Simulation summary

## monoclinic Al₂Cs₂P₂S (space group C2/m)
SCAN results
electron effective mass: 0.41 m_e

## Mg2S3O (space group P21)
r2SCAN+D3(BJ)-ATM results
electron effective mass: 1.18 m_e

## orthorhombic Cd₂HgS₄Zn (space group Pmm2)
PBEsol results
electron effective mass: 0.09 m_e

## trigonal Mg₂S₅SeZn₄ (space group P3m1)
LDA results
electron effective mass: 0.16 m_e

## hexagonal BaCd₃Se₄ (space group P6₃/mmc)
r2SCAN results
electron effective mass: 0.27 m_e

## SrGaTlS4 (space group P4/nbm)
HSE06 results
electron effective mass: 0.36 m_e

## MgCdZn3Te5 (space group R3m)
PBEsol results
electron effective mass: 0.09 m_e

## monoclinic AuGeO₅Ta (space group C2/c)
v2-sregTM results
electron effective mass: 0.56 m_e

## trigonal CCl₂La₂ (space group P3̄m1)
r2SCAN+SOC results
electron effective mass: 0.59 m_e

## Na2CdSnO4 (space group I-4)
PBEsol results
electron effective mass: 0.32 m_e

## Cd4SSe2Te (space group P3m1)
r2SCAN results
electron effective mass: 0.10 m_e

## Cd2ThS4 (space group Cmmm)
r2SCAN results
electron effective mass: 0.23 m_e